Computed values

Compound	Symmetry	Functional	Splitting of the top two valence bands [eV]
monoclinic Ag2SbPS4	Cm, No. 8	r2SCAN	0.13
rhombohedral CdNaBr3	R-3, No. 148	r2SCAN+rVV10	0.00
monoclinic ZrPr2Cs2Se6	C2/m, No. 12	r2SCAN+rVV10	0.00
RaSrPdF6	Aea2	r2SCAN	0.00
trigonal TmCaNaF6	P3, No. 143	r2SCAN	0.01
AgPSe3	C2/m	r2SCAN+rVV10	0.00
triclinic C8H12NNaO10	P-1, No. 2	r2SCAN+rVV10	0.03
orthorhombic barium tin oxide	Pnma, No. 62	r2SCAN	0.00
monoclinic Sr3B2Se6	C2/c, No. 15	r2SCAN+rVV10	0.06
C38H32As2	C2	r2SCAN+rVV10	0.10
triclinic C16H14N6O	P-1, No. 2	r2SCAN+rVV10	0.24
rhombohedral MgZrS3O12	R3c, No. 161	r2SCAN	0.00